Computed values

crystal	theory	remark	result
amorphous SiCaON (27.5 at.% Si, 16.1 at.% Ca, 27.1 at.% O and 29.3 at.% N)	r²SCAN+rVV10	a learned potential made the glass; this method failed its lab check; its conductivities tend to be low	kAF (T = 100 K) 0.436 W/(m K); kAF (T = 150 K) 0.626 W/(m K); kAF (T = 200 K) 0.759 W/(m K); kAF (T = 250 K) 0.854 W/(m K); kAF (T = 400 K) 1.02 W/(m K); kAF (T = 500 K) 1.07 W/(m K)
amorphous ITO (In:Sn = 62:38)	r²SCAN+rVV10	a learned potential made the glass; this method failed its lab check; its conductivities tend to be low	kAF (T = 100 K) 0.449 W/(m K); kAF (T = 150 K) 0.594 W/(m K); kAF (T = 200 K) 0.694 W/(m K); kAF (T = 250 K) 0.764 W/(m K); kAF (T = 400 K) 0.870 W/(m K); kAF (T = 500 K) 0.902 W/(m K)
amorphous Hf80Ta15Zr5 oxide	r²SCAN+rVV10	a learned potential made the glass; this method failed its lab check; its conductivities tend to be low	kAF (T = 600 K) 1.00 W/(m K)
amorphous aluminum silicon oxide (Al0.64Si0.36O1.68)	r²SCAN+rVV10	a learned potential made the glass; this method failed its lab check; its conductivities tend to be low	kAF (T = 600 K) 1.41 W/(m K)
amorphous Si71P15Zr14 oxide	r²SCAN+rVV10	a learned potential made the glass; this method failed its lab check; its conductivities tend to be low	kAF (T = 100 K) 0.424 W/(m K); kAF (T = 150 K) 0.572 W/(m K); kAF (T = 200 K) 0.672 W/(m K); kAF (T = 250 K) 0.745 W/(m K); kAF (T = 400 K) 0.879 W/(m K); kAF (T = 500 K) 0.930 W/(m K)
amorphous germanium titanium silicon tantalum oxide (Ge0.33Ti0.27Si0.24Ta0.16O2.08)	r²SCAN+rVV10	a learned potential made the glass; this method failed its lab check; its conductivities tend to be low	kAF (T = 100 K) 0.361 W/(m K); kAF (T = 150 K) 0.472 W/(m K); kAF (T = 200 K) 0.546 W/(m K); kAF (T = 250 K) 0.600 W/(m K); kAF (T = 400 K) 0.697 W/(m K); kAF (T = 500 K) 0.733 W/(m K)
amorphous Si-C-O (17 at.% C and 8 at.% O, balance Si, mass density 2.451 g cm⁻³)	r²SCAN+rVV10	a learned potential made the glass; this method failed its lab check; its conductivities tend to be low	kAF (T = 100 K) 0.407 W/(m K); kAF (T = 150 K) 0.559 W/(m K); kAF (T = 200 K) 0.650 W/(m K); kAF (T = 250 K) 0.706 W/(m K); kAF (T = 400 K) 0.781 W/(m K); kAF (T = 500 K) 0.802 W/(m K)
amorphous Sn50In30Ge20 oxide	r²SCAN+rVV10	a learned potential made the glass; this method failed its lab check; its conductivities tend to be low	kAF (T = 600 K) 0.850 W/(m K)
amorphous Si79Mg21 oxynitride with 16% N	r²SCAN+rVV10	a learned potential made the glass; this method failed its lab check; its conductivities tend to be low	kAF (T = 600 K) 1.21 W/(m K)
amorphous Si67La20Zr13 oxide	r²SCAN+rVV10	a learned potential made the glass; this method failed its lab check; its conductivities tend to be low	kAF (T = 600 K) 0.813 W/(m K)
amorphous zinc aluminum indium tin oxide (Zn0.32Al0.31In0.28Sn0.09O1.385)	r²SCAN+rVV10	a learned potential made the glass; this method failed its lab check; its conductivities tend to be low	kAF (T = 600 K) 0.857 W/(m K)
amorphous Zr-Y-O (cation ratio Zr:Y = 76:24)	r²SCAN+rVV10	a learned potential made the glass; this method failed its lab check; its conductivities tend to be low	kAF (T = 100 K) 0.482 W/(m K); kAF (T = 150 K) 0.686 W/(m K); kAF (T = 200 K) 0.828 W/(m K); kAF (T = 250 K) 0.926 W/(m K); kAF (T = 400 K) 1.07 W/(m K); kAF (T = 500 K) 1.12 W/(m K)
amorphous Si0.2B0.435N0.365:H (15 at.% H, mass density 2.636 g cm⁻³)	r²SCAN+rVV10	a learned potential made the glass; this method failed its lab check; its conductivities tend to be low	kAF (T = 100 K) 0.407 W/(m K); kAF (T = 150 K) 0.670 W/(m K); kAF (T = 200 K) 0.892 W/(m K); kAF (T = 250 K) 1.07 W/(m K); kAF (T = 400 K) 1.40 W/(m K); kAF (T = 500 K) 1.53 W/(m K)
amorphous Te-Se-Ge-Sn (31 at.% Se, 23 at.% Ge and 14 at.% Sn, balance Te)	r²SCAN+rVV10	a learned potential made the glass; this method failed its lab check; its conductivities tend to be low	kAF (T = 100 K) 0.140 W/(m K); kAF (T = 150 K) 0.146 W/(m K); kAF (T = 200 K) 0.149 W/(m K); kAF (T = 250 K) 0.150 W/(m K); kAF (T = 400 K) 0.151 W/(m K); kAF (T = 500 K) 0.151 W/(m K)
amorphous Ga38Bi36Te26 oxide	r²SCAN+rVV10	a learned potential made the glass; this method failed its lab check; its conductivities tend to be low	kAF (T = 100 K) 0.297 W/(m K); kAF (T = 150 K) 0.384 W/(m K); kAF (T = 200 K) 0.446 W/(m K); kAF (T = 250 K) 0.489 W/(m K); kAF (T = 400 K) 0.558 W/(m K); kAF (T = 500 K) 0.579 W/(m K)
amorphous niobium titanium tellurium oxide (Nb0.35Ti0.07Te0.58O2.175)	r²SCAN+rVV10	a learned potential made the glass; this method failed its lab check; its conductivities tend to be low	kAF (T = 600 K) 0.731 W/(m K)